Calculated properties

Calculations on Zr at an Ta site in a-Ta$_{50}$Si$_{20}$N$_{30}$ (mean value over the sites sampled) with PBEsol on r²SCAN geometries (remark: not checked against measurements; a learned potential made the glass; sites were chosen for an easy hop of the host's atom) yield a binding energy of the solute–V_Ta pair at neighbouring sites (positive = bound) of 0.28 eV and a ΔE$_a$ vs Ta self-diffusion, vacancy hop (barrier difference − binding) of -0.75 eV.
Calculations on Rh on Ta's site in amorphous Ta50N32O18 (mean over sites) with DFT-r2SCAN (remark: not checked against measurements; a learned potential made the glass; only 2 sites gave a value; sites were chosen for an easy hop of the host's atom) yield a binding energy of the solute–V_Ta pair at neighbouring sites (positive = bound) of -0.73 eV.